1. hydrogen adatom on oxygen-precovered molybdenum (321) (10.8 × 10¹⁴ O atoms/cm²), supercell area of 1.11 nm²: RPBE//rev-vdW-DF2 (remark: the same calculation in rev-vdW-DF2 missed its lab check on clean surfaces) formation energy relative to H2(g) -0.57 eV, shift in adsorption energy vs. the clean surface (positive if weaker) 0.12 eV
2. gaseous Sc(OMe)3, name: trimethoxoscandium: ωB97M-V without VV10//ωB97X-D3(BJ) permanent dipole moment 0.01 D